Computed values

Within r2SCAN, a neutral N monovacancy (V_N) in Al₃InN₄ (Pmn2₁, No. 31) (remark: unsure) is found to have a change in net spin moment caused by a single vacancy of 0.00 Bohr magnetons.
ThY₁₅N₁₆ (Im3̄m, No. 229) was studied in r2SCAN, where its bulk modulus B_0 equals 171 GPa.
Within r2SCAN, B4 ZnO is found to have a band gap temperature coefficient near 300 K at fixed lattice (r2SCAN phonons) of -0.381 meV/K.
Within r2SCAN, SeO₂ (Pbcm, No. 57) is found to have an elastic shear modulus of 16 GPa and a Young's modulus E of 38 GPa.
CaScAl3O7 (P21/c) was studied in HSE06, where its formation energy from the elements equals -3.25 eV atom⁻¹.
The (311) surface of MgNbIrZn (F-43m) was studied in r2SCAN (remark: may be polar), where its surface formation energy equals 1.94 J m⁻².
Within r2SCAN, BeAg₂₄Si₇O₃₂ (R3, No. 146) is found to have an elastic shear modulus of 24 GPa and a Young's modulus E of 68 GPa.
Within r2SCAN+rVV10, NaCs₂AsO₃ (P2₁3, No. 198) is found to have an elastic shear modulus of 6 GPa and a Young's modulus E of 18 GPa.
Within r2SCAN, MgSc8SiS10 (C2/m) is found to have a volume of 19.8 Å³ per atom.
Within MS2, CrPrN₃ (C2/c, No. 15) is found to have a formation energy from the elements of -0.78 eV atom⁻¹.
The (111) surface plane of C15 Zn₂Zr was studied in r2SCAN, where its surface formation energy equals 1.69 J m⁻².
Within r2SCAN, Na7Ir8O24 (R3) is found to have an elastic shear modulus of 31 GPa and a Young's modulus E of 83 GPa.
Bi₂Se₂S (Pnma, No. 62) was studied in r2SCAN+rVV10, where its elastic shear modulus equals 13 GPa and its Young's modulus E equals 34 GPa.
Within r2SCAN+D4, NiPtP4 (P-1) is found to have a formation energy from the elements of -0.56 eV atom⁻¹.
ZnRh₂Ge₂ (P3̄m1, No. 164) was studied in r2SCAN, where its formation energy from the elements equals -0.39 eV atom⁻¹.
A H interstitial defect (Hᵢ) in Mo₂SeS₃ (Pnma, No. 62) was studied in the study of a defect in HSE06 (with r2SCAN+rVV10's lattice and size correction), where its donor level below the CBM (HSE06) equals 0.39 eV, its HSE06 acceptor ionisation energy of the defect, measured from the top of the valence band equals 1.19 eV, its ionisation energy of the defect's deepest level with respect to the nearer band edge (HSE06) equals 0.39 eV and its HSE06 defect formation energy of interstitial hydrogen in the +1 charge state (Fermi level at the VBM, H₂ gas reservoir) equals 1.28 eV.